## pyrite-type CdS2
r2SCAN+rVV10 results
shear modulus: 28 GPa
Young's modulus: 73 GPa

## NaFe2As2 in I4/mmm
r²SCAN results
density: 4.87 g/cm³
energy above competing phases: -15 meV/atom
cohesive energy: 3.53 eV/atom
states at Fermi level: 0.14 per eV per atom

## monoclinic Cs3Cu5O4 in #12
PBEsol results
calculated band gap: 0.86 eV

## orthorhombic CaMg5Pd in #63, spin-orbit: if heavy
r²SCAN results
phonon-limited resistivity at 300 K along the best direction in r2SCAN, with any correction for spin-orbit coupling: 7.69 μΩ cm
ratio of the highest to the lowest resistivity by direction in r2SCAN, with any correction for spin-orbit coupling: 1.92
phonon-limited resistivity at 77 K by Ziman's formula in r2SCAN, with any correction for spin-orbit coupling: 1.59 μΩ cm
rise of the phonon-limited resistivity with temperature at 300 K in r2SCAN, with any correction for spin-orbit coupling: 0.367 % per K
Drude lifetime of the electrons at 300 K: 18.8 fs
plasma energy in r2SCAN: 4.92 eV

## rhombohedral Cs2PbCdBr3Cl3 in #146
r2SCAN+rVV10 results
density: 4.55 g/cm³
energy above competing phases: 25 meV/atom
cohesive energy: 3.09 eV/atom

## In5As3P2 in C2
r2SCAN+rVV10 results
energy of formation: -0.35 eV/atom

## rhombohedral Mg3AlB6O(0001) surface in #160
r²SCAN results
surface energy: 1.98 J/m2

## cubic PtSeS in #216, start: r²SCAN, carriers: electrons
G0W0@r2SCAN, with spin-orbit coupling where it matters, at 300 K results
density-of-states mass of the electrons by G0W0: 0.77 mₑ

## monoclinic LiBa2Mg2Ga5N8 in #10
r²SCAN results
shear modulus: 77 GPa
Young's modulus: 191 GPa

## tetragonal Hg2PoSe in #122
r2SCAN+rVV10 results
net moment: 0.00 μB/atom

## Al2CN in P-4m2
r²SCAN results
bulk modulus: 176 GPa

## monoclinic RuIr4Te6Se4 in #12
r2SCAN+rVV10 with the gap of HSE06, with independent particles results
film's extinction coefficient k at 365 nm: 2.41
film's refractive index n at 365 nm: 3.91

## orthorhombic LiW3O5N in #36, temperature: 300, mass of: Li, mass: 1.0
Boltzmann equation in r2SCAN+U, with Li's mass set to 1 results
share of the lattice thermal conductivity that is tunnelling between modes at 300 K by the Boltzmann equation in r2SCAN+U, with one element's mass changed: 0.82 %
share of the heat-carrying phonons' scattering that is by four-phonon collisions at 300 K by the Boltzmann equation in r2SCAN+U, with one element's mass changed: 13.5 %
free path beyond which half of the heat is carried at 300 K by the Boltzmann equation in r2SCAN+U, with one element's mass changed: 59.9 nm
lattice thermal conductivity along a at 300 K by the Boltzmann equation in r2SCAN+U, with one element's mass changed: 44.76 W/(m K)
lattice thermal conductivity along b at 300 K by the Boltzmann equation in r2SCAN+U, with one element's mass changed: 47.14 W/(m K)
lattice thermal conductivity along c at 300 K by the Boltzmann equation in r2SCAN+U, with one element's mass changed: 1.09 W/(m K)

## tetragonal Li2GeV2O8 in #81
r²SCAN results
density: 2.92 g/cm³
energy above competing phases: 70 meV/atom
cohesive energy: 5.30 eV/atom

## monoclinic RuAsSe in #7
vdW-DF-cx results
net moment: 0.00 μB/atom

## Ga2O3 in Cmc21
G0W0 with spin-orbit coupling results
calculated band gap: 5.40 eV
experimental value: Ga2O3 (C2/m): band gap 4.9 eV (bulk)

## TeO2 in Pbcn, (120) surface
r²SCAN results
surface energy: 0.19 J/m2

## orthorhombic iridium ditelluride in #62
vdW-DF-cx results
density: 10.36 g/cm³
energy above competing phases: 16 meV/atom
states at Fermi level: 0.26 per eV per atom
experimental value: IrTe2 (P-3m1): density 10.3 g/cm³ (X-ray density)

## perovskite praseodymium scandate
r²SCAN results
bulk modulus: 172 GPa

## Sr4Bi2Te in I-42d, (112) surface
r2SCAN+rVV10 results
remark: may be polar
surface energy: 0.68 J/m2

## orthorhombic ZrTa2C3 in #71
isotropic Eliashberg theory in r2SCAN results
superconducting temperature by isotropic Eliashberg theory: 6.7 K

## cubic chromium nitride
r²SCAN results
shear modulus: 194 GPa
Young's modulus: 468 GPa
experimental value: Young's modulus 400 GPa (B1-NaCl)

## monoclinic BiIn7Sb2Te6 in #5
HSE06 results
calculated band gap: 0.82 eV

## rhombohedral SnPTe3 in #148
HSE06+D3 results
calculated least direct gap: 1.07 eV
density: 5.77 g/cm³
energy above competing phases: 113 meV/atom
experimental value: SnPTe3 (phase not stated): density 6.18 g/cm³

## Ni3Be4Si2 in R3m
PBEsol results
density: 5.00 g/cm³
energy above competing phases: 45 meV/atom
states at Fermi level: 0.25 per eV per atom

## monoclinic TiTeSe2O8 in #15
r2SCAN+rVV10 results
net moment: 0.00 μB/atom

## monoclinic LaY2C4 in #12
vdW-DF3-opt2 results
density: 4.79 g/cm³
energy above competing phases: 126 meV/atom
states at Fermi level: 0.46 per eV per atom

## trigonal Sc2ZrN2Se in #164
r²SCAN results
energy of formation: -1.92 eV/atom

## Ti2NbH7 in P-3m1
r²SCAN results
volume: 6.7 Å³/atom

## monoclinic YCBr in #12
r²SCAN results
spread of the superconducting gap over the Fermi surface in r2SCAN, with any correction for spin-orbit coupling: 25 %
London penetration depth without defects in r2SCAN, with any correction for spin-orbit coupling: 71 nm
coherence length without defects in r2SCAN, with any correction for spin-orbit coupling: 87 nm
product of λ and the phonons' mean square energy in r2SCAN, with any correction for spin-orbit coupling: 1232 meV²
logarithmic mean energy of the phonons that couple in r2SCAN, with any correction for spin-orbit coupling: 21.4 meV

## ZnAl2SnAs4 in I-4
HSE06 results
calculated band gap: 1.50 eV

## alpha-AgSbS2 in C2/c, (101) surface, another cut
r2SCAN+rVV10 results
surface energy: 0.46 J/m2